First-principles data

When Sr₃Pd₂Al₉ [#71] is calculated with HISS, the density of states within about 0.4 eV of the Fermi level is 0.301 states/eV per atom.

When Ir substituting for Pd (Ir_{Pd}) in palladium ditelluride (PdTe₂) [#164] (16.7% Ir) is calculated with HSE, the density of states within about 0.4 eV of the Fermi level is 0.313 states/eV per atom.

We ran N12 on a neutral Si vacancy defect (Vac_{Si}) (site 1 of 2) in La₂AgSi₃ [#69] (24-atom cell) and found that its density of states within about 0.4 eV of the Fermi level is 0.555 states/eV per atom.

When Pt₃Sn₂ [#63] is calculated with MS-PBEl, the density of states within about 0.4 eV of the Fermi level is 0.392 states/eV per atom.

We ran GGA-PBEsol on Sn substituting for Pt (Sn_{Pt}) in antiperovskite Cr₃PtN (25% Sn) (remark: not the ground state; doubtful) and found that its density of states within about 0.4 eV of the Fermi level is 1.033 states/eV per atom.

We ran SCAN+rVV10 on Zr substituting for W (Zr_{W}) (site 2 of 2) in HfW₃C₄ [#2] (1 in 12) (remark: doubtful: the cells may differ in a second way, such as a distortion that only some of them made, so their differences needn't come from the stated change) and found that its density of states within about 0.4 eV of the Fermi level is 0.275 states/eV per atom.

When Hf2VSi2Ge [Cmmm] is calculated with r²SCAN, the density of states within about 0.4 eV of the Fermi level is 0.649 states/eV per atom.

When TiAg2 [P6/mmm] is calculated with r²SCAN, the density of states within about 0.4 eV of the Fermi level is 0.781 states/eV per atom.